DFT results

MgCdMn4S2Se4 (P1); GGA-PBEsol (remark: not the ground state); largest single-site spin moment (m_max) 4.288 Bohr magnetons
FePdNi (C2/m); HISS; D(E) averaged from about 0.2 eV below to about 0.2 eV above EF 0.324 states/eV per atom; spin polarization near the Fermi level -26.43 %; largest single-site spin moment (m_max) 3.531 Bohr magnetons
AgH4C2N3Te2 (P21/c); rVV10; volume per atom 15.9 Å^3/atom
Co2CrGaO6 (R3), +1.6% biaxial strain in the (0001) plane; MACE-MPA-0 (machine-learned potential); volume per atom 9.9 Å^3/atom
MgCdZn2O4 (R3m), +1% (11-20) biaxial strain; DFT-LDA; volume per atom 12.5 Å^3/atom
Hf4C2AsSe (P-6m2); RPA@r²SCAN; enthalpy of formation -1.16 eV per atom
BaSBr (Immm); HSE; calculated energy gap 3.44 eV
Sc3ZrPd2 (P4/mmm); AM05 (remark: doubtful: it includes the strain energy of another functional's geometry); enthalpy of formation -0.56 eV per atom
TiCoCuIr (F-43m); GGA-PBEsol; enthalpy of formation -0.16 eV per atom
Mo3VSe3Te5 (P3m1); r²SCAN+rVV10; unit-cell parameter a 3.470 angstrom; cell parameter along the c axis 27.44 angstrom; ρ 7.042 g cm⁻³; mean NN distance 2.624 angstrom
CoPtRu2Si5 (P3m1); RPA@r²SCAN; enthalpy of formation -0.20 eV per atom
ScI3 (Cmcm); rVV10; volume per atom 37.0 Å^3/atom
2H delafossite AgAlO2; SOGGA11; conduction-band effective mass 0.51 mₑ
AuCuAgSn (Ama2); r²SCAN; enthalpy of formation 0.02 eV per atom
In3Al3N2As4 (P3m1); r²SCAN; optical reflectance for 589 nm light 27.77 %; 589 nm refractive index 3.175; extinction coefficient at 589 nm 0.391; 193 nm refractive index 1.470; extinction coefficient at 193 nm 2.450
Bi3SbSeTe5 (Pm), +0.5% (001) biaxial strain; HSEsol; calculated Eg^dir 0.488 eV